First-principles data

crystal	symmetry	functional	result
La2MnC4	Ibam, orthorhombic	r²SCAN	magnetic moment per atom 0.00 μB/atom
Ta4NbMn5	P4/mmm, tetragonal	r²SCAN	atomic volume 14.1 Å^3/atom
Zr2MoIr	Fm-3m, cubic	r²SCAN	Re ε_r at 633 nm wavelength 3.0; optical dielectric constant (imaginary part, 633 nm) 25
Y8PtIn3	P6_3mc, hexagonal	r²SCAN	average volume of yttrium atoms by Bader partitioning 19.7 Å³; average volume of platinum atoms by Bader partitioning 42.8 Å³; average volume of indium atoms by Bader partitioning 45.1 Å³